Crystal & Symmetry & System & Functional & Electron affinity [eV] \\
\hline
In$_{4}$S$_{5}$Se(100) surface & No. 5 & 14.6 Å slab & vdW-DF-cx & 5.41 \\